DFT results

formula; system; functional; result
[GaCl2(OH)(H2O)2] in water; triangular bipyramid, multiplicity 1; B3LYP-D4/C-PCM with no outer waters; "O-H bond length of the most positive H 0.973 Å; zero-point energy 172.1 kJ/mol; coordination number of Ga 5"
aqueous [SiF3(OH)2]⁻; trigonal bipyramidal, singlet; B3LYP-D4/C-PCM with no outer waters; "O-H bond length of the most positive H 0.968 Å; zero-point energy 97.9 kJ/mol; coordination number of Si 5"
[VO2(C4H6O6)(H2O)3]+ (solvent: water); "distorted octahedral, singlet, ligand bound by 1 carboxyl O, protonated at alcohol O ×2 and carboxyl O ×2; ligand, in any protonation state: L-tartrate"; B3LYP-D4/C-PCM with no outer waters; "O-H bond length of the most positive H 0.973 Å; zero-point energy 522.1 kJ/mol; coordination number of V 6"
aqueous [VF3(OH)(H2O)2]; distorted octahedral, doublet; B3LYP-D4/C-PCM with no outer waters; "O-H bond length of the most positive H 0.972 Å; zero-point energy 181.6 kJ/mol; coordination number of V 6"
[Ta(HPO4)(OH)4(H2O)]⁻ in aqueous solution; "octahedral, singlet, ligand bound by 1 phosphoryl O, protonated at phosphoryl O; ligand, in any protonation state: phosphate"; B3LYP-D4/C-PCM with no outer waters; "O-H bond length of the most positive H 0.970 Å; zero-point energy 271.1 kJ/mol; coordination number of Ta 6"
[Cr(C3H2O4)(H2O)4]+ (solvent: water); "octahedral, quartet, ligand bound by 2 carboxyl O; ligand, in any protonation state: malonate"; B3LYP-D4/C-PCM with no outer waters; "O-H bond length of the most positive H 0.974 Å; zero-point energy 410.3 kJ/mol; coordination number of Cr 6"
aqueous [Pb(CH2N5)(H2O)4]⁺; "roughly square pyramidal, singlet, ligand bound by 1 ring N; ligand, in any protonation state: 5-aminotetrazolate"; B3LYP-D4/C-PCM with no outer waters; "O-H bond length of the most positive H 0.971 Å; zero-point energy 389.2 kJ/mol; coordination number of Pb 5"
[TeCl4(H2O)2] in water; S = 0 state in an octahedral environment; B3LYP-D4/C-PCM with no outer waters; "O-H bond length of the most positive H 0.973 Å; zero-point energy 136.5 kJ/mol; coordination number of Te 6"
aqueous [Cu(C2H3O2)(H2O)5]⁺; "octahedral, doublet, ligand bound by 1 carboxyl O; ligand, in any protonation state: acetate"; B3LYP-D4/C-PCM with no outer waters; "O-H bond length of the most positive H 0.972 Å; zero-point energy 450.9 kJ/mol; coordination number of Cu 6"
[Cr(OH)4(H2O)2]⁻ in aqueous solution; geometry: octahedral, multiplicity: 4; B3LYP-D4/C-PCM with no outer waters; "O-H bond length of the most positive H 0.971 Å; zero-point energy 259.7 kJ/mol; coordination number of Cr 6"
[Cu(NH2OH)(H2O)3]+ (solvent: water); "roughly seesaw, singlet, ligand bound by 1 amine N, protonated at O on N; ligand, in any protonation state: hydroxylamine"; B3LYP-D4/C-PCM with no outer waters; "O-H bond length of the most positive H 0.971 Å; zero-point energy 300.0 kJ/mol; coordination number of Cu 4"
[Sn(C3H4N2)(H2O)3]²⁺ in aqueous solution; "distorted seesaw, singlet, ligand bound by 1 ring N, protonated at ring N; ligand, in any protonation state: imidazole"; B3LYP-D4/C-PCM with no outer waters; "O-H bond length of the most positive H 0.974 Å; zero-point energy 382.9 kJ/mol; coordination number of Sn 4"
[Cu(SO4)(OH)(H2O)3]⁻ in aqueous solution; "square pyramidal, doublet, ligand bound by 1 sulfuryl O; ligand, in any protonation state: sulfate"; B3LYP-D4/C-PCM with no outer waters; "O-H bond length of the most positive H 0.972 Å; zero-point energy 273.9 kJ/mol; coordination number of Cu 5"
[Ge(C2H3O2)(OH)4]⁻ in aqueous solution; "trigonal bipyramidal, singlet, ligand bound by 1 carboxyl O; ligand, in any protonation state: acetate"; B3LYP-D4/C-PCM with no outer waters; "O-H bond length of the most positive H 0.970 Å; zero-point energy 276.7 kJ/mol; coordination number of Ge 5"
[Co(C4H5NO4)(H2O)3] in water; "octahedral, quartet, ligand bound by 1 amine N and 2 carboxyl O; ligand, in any protonation state: iminodiacetate"; B3LYP-D4/C-PCM with no outer waters; "O-H bond length of the most positive H 0.971 Å; zero-point energy 455.6 kJ/mol; coordination number of Co 6"
[VO2(C3H2O4)(H2O)]⁻ in aqueous solution; "distorted trigonal bipyramidal, singlet, ligand bound by 2 carboxyl O; ligand, in any protonation state: malonate"; B3LYP-D4/C-PCM with no outer waters; "O-H bond length of the most positive H 0.972 Å; zero-point energy 226.4 kJ/mol; coordination number of V 5"
[CdCl(OH)(H2O)3] in water; distorted trigonal bipyramidal, singlet; B3LYP-D4/C-PCM with no outer waters; "O-H bond length of the most positive H 0.971 Å; zero-point energy 219.1 kJ/mol; coordination number of Cd 5"
[Ca(C5H7O2)(H2O)5]+ (solvent: water); "pentagonal bipyramidal, singlet, ligand bound by 2 carbonyl O; ligand, in any protonation state: acetylacetonate"; B3LYP-D4/C-PCM with no outer waters; "O-H bond length of the most positive H 0.969 Å; zero-point energy 597.5 kJ/mol; coordination number of Ca 7"
[Zn(C3H5O3)(H2O)5]+ (solvent: water); "octahedral, singlet, ligand bound by 1 carboxyl O, protonated at alcohol O; ligand, in any protonation state: L-lactate"; B3LYP-D4/C-PCM with no outer waters; "O-H bond length of the most positive H 0.971 Å; zero-point energy 539.6 kJ/mol; coordination number of Zn 6"
[Mn(NH3)2(H2O)4]³⁺ in aqueous solution; octahedral, S = 2; B3LYP-D4/C-PCM with no outer waters; "O-H bond length of the most positive H 0.975 Å; zero-point energy 465.9 kJ/mol; coordination number of Mn 6"
[Ru(NH3)4(OH)(H2O)]²⁺ in aqueous solution; S = 1/2 state in an octahedral environment; B3LYP-D4/C-PCM with no outer waters; "O-H bond length of the most positive H 0.972 Å; zero-point energy 514.3 kJ/mol; coordination number of Ru 6"
[MoO2Cl2(OH)]2- in aqueous media; trigonal bipyramidal, doublet; B3LYP-D4/C-PCM with no outer waters; "O-H bond length of the most positive H 0.971 Å; zero-point energy 53.8 kJ/mol; coordination number of Mo 5"
[PbCl2(H2O)] in water; trigonal-pyramidal geometry, singlet state; B3LYP-D4/C-PCM with no outer waters; "O-H bond length of the most positive H 0.972 Å; zero-point energy 66.1 kJ/mol; coordination number of Pb 3"
[MoOF(OH)4]2- in aqueous media; distorted Oh, 2S+1 = 2; B3LYP-D4/C-PCM with no outer waters; "O-H bond length of the most positive H 0.970 Å; zero-point energy 144.9 kJ/mol; coordination number of Mo 6"